bare Cu(111), HfCl4 adsorbed on a full inhibitor layer of pyrrole (bound by pyrrole → C4H4N* + ½ H2; 4.0 per nm²), less one molecule per cell,, 1.48 nm² cell / r²SCAN+rVV10 (remark: the inhibitors move aside, over an unknown barrier) / shortest distance from the molecule's Cl to the surface's Cu: 2.34 Å / shortest distance from the molecule's Hf to an inhibitor's N: 2.33 Å / height of the precursor's Hf above the undisturbed layer's top heavy atom: -0.3 Å / net Bader charge of the adsorbed molecule: -0.05 e